Crystal & Space group & System & Method & Remark & Result \\
\hline
Fe2CoPt2Ni & P4mm & (110) surface, 3.7 Å film & GGA-PBEsol & - & density of states within about 0.2 eV of the Fermi energy 1.074 states/eV per atom; spin polarization around the Fermi energy -59.03 %; maximum site-projected spin moment 3.117 μB \\
LaMgSn & P31m & v$_{\mathrm{Sn}}^{0}$ defect (next to 3 La and 6 Mg), simulation box of 27 atoms & HSE & - & density of states within about 0.4 eV of the Fermi energy 0.629 states/eV per atom \\
Co$_4$Mg$_6$ScY$_3$ & Cm & - & HSE & - & E$_{form}$ 0.04 eV/atom \\
BLa$_2$PdPt$_6$ & R$\bar{3}$m & - & r²SCAN-L & - & density of states within about 0.4 eV of the Fermi energy 0.537 states/eV per atom \\
Mg$_2$Tl & P31m & H$_{\mathrm{i}}^{0}$ defect, supercell size: 54 atoms, chemical potential limit: Mg-rich & r²SCAN+SOC & doubtful: it includes the strain energy of another functional's geometry & E$_{form}$ 0.16 eV \\
CsCuF$_3$ & P4/mbm & - & r²SCAN+rVV10 & - & total magnetic moment per atom 0.20 μB/atom \\
Ag$_2$GaZn$_8$ (100) surface & C2/m & thickness t = 6.7 Å & N12 & - & density of states within about 0.2 eV of the Fermi energy 0.270 states/eV per atom \\
Ni$_2$P$_2$Sc & P$\bar{3}$m1 & Nb$_{\mathrm{Sc}}$ defect, 1 out of 6 & GGA-PBEsol & - & density of states within about 0.4 eV of the Fermi energy 0.673 states/eV per atom \\
Zr2VTe6 & - & neutral Te vacancy (next to 3 Zr) in a sheet, 27-atom cell & TM & doubtful & electron work function 4.72 eV \\
Co$_3$Ti$_4$ & R$\bar{3}$ & v$_{\mathrm{Ti}}^{0}$ defect (next to 8 Ti), simulation box of 28 atoms & PBEsol+DMFT & - & largest paramagnetic-state d-shell local moment at long times 0.530 μB; maximum short-time (τ = 0) d-shell moment 1.742 μB \\
CrIr3 & Pm-3m & Nb substituting for Ir, 1 in 24 & r²SCAN & - & lattice parameter a 3.820 Å; average bond length at the dopant site (12 nearest neighbors) 2.731 Å; per-atom volume change ΔV/V$_0$ 1.091 % \\
Au$_4$Bi$_3$Na$_2$Rb$_6$Sb & Cm & - & GGA-PBEsol & - & hole effective mass (harmonic mean over directions) 1.197 m_0; ΔE$_{mix}$ vs. Pm Rb$_3$NaAu$_2$Sb$_2$ and Pm Rb$_3$NaAu$_2$Bi$_2$ 1.636 meV per atom \\
Ag2Cu7 & Immm & (110) surface, 4.2 Å film & r²SCAN+SOC & - & electron work function 4.67 eV \\
Rb3PdF5 & P4/mbm & O substituting for F (next to 4 Rb), 1 in 20 & HSE & doubtful: it includes the strain energy of another functional's geometry & substitutional energy 4.20 eV \\
Au$_5$Ca$_6$Cu & Cmmm & Cu$_{\mathrm{i}}^{0}$ defect, simulation box of 36 atoms & HSE & - & density of states within about 0.4 eV of the Fermi energy 0.546 states/eV per atom \\
Ba3SrSe3Te & Pmmm & - & HSE & - & calculated VBM–CBM gap 2.59 eV \\
Al$_2$As$_3$Ga$_6$Sb$_5$ & Pm & v$_{\mathrm{As}}^{0}$ defect (site 3 of 3), 32-atom supercell, elemental reference states & HSE & doubtful: it includes the strain energy of another functional's geometry & E$_{form}$ 4.05 eV \\
Au$_2$IrMg$_3$ (110) surface & P4/mmm & thickness t = 13.4 Å & v2-sregTM & - & electron work function 4.24 eV \\
PbCdSn2S4 & C2/m & - & DFT-LDA & doubtful: the gap is so narrow that the bands may be inverted & electron effective mass 0.25 m_0 \\
Ag$_2$Au$_5$ (001) surface & C2/c & thickness t = 14.9 Å & HSE & doubtful: it includes the strain energy of another functional's geometry & surface energy per unit area 0.95 J/m² \\
NbSnPt2S8 & C2/m & neutral Sn interstitial, 24-atom cell, from the pure elements & SevenNet-0 (machine-learned potential) & doubtful: it includes the strain energy of another functional's geometry & E$_{form}$ 0.83 eV \\
MoP$_4$TaW$_2$ & P3m1 & Bi$_{\mathrm{W}}$ defect (site 1 of 2), 1 out of 8 & GGA-PBEsol & - & substitutional energy 5.17 eV \\
Co$_2$Ir$_4$MoTa & Pm & - & r²SCAN & - & density of states within about 0.4 eV of the Fermi energy 0.648 states/eV per atom; ΔE$_{mix}$ vs. Ama2 TaIr$_2$Co and Ama2 MoIr$_2$Co -4.419 meV per atom \\
SrAuBi & P63/mmc & Se substituting for Bi, 1 in 8 & r²SCAN & - & lattice parameter a 4.849 Å; lattice parameter c 8.680 Å; average bond length at the dopant site (3 nearest neighbors) 2.785 Å; per-atom volume change ΔV/V$_0$ -1.882 % \\